Calculated properties

formula	symmetry	case	theory	remark	minimum principal value of the onsite force-constant tensor Φ_ii of the molybdenum atom [eV/Å²]	intermediate principal value of the onsite force-constant tensor Φ_ii of the molybdenum atom [eV/Å²]	largest eigenvalue of the on-site force-constant matrix of Mo [eV/Å²]
wurtzite aluminum nitride	#186	Mo incorporated on the Al sublattice, charge -1, 4 unpaired electrons	DFT-r2SCAN	rough, as an atom is too loosely held to be harmonic	6.7	14.4	20.8